freestanding (101)-oriented rutile TiO$_2$ (P42/mnm) film 3 cation layers thick, bare / one-shot HSE06 on r²SCAN+rVV10 orbitals and geometries (remark: not checked against measurements; these methods wrongly put other TiO2 phases below rutile) / energy relative to the bulk rutile (P42/mnm) phase 660.7 meV per cation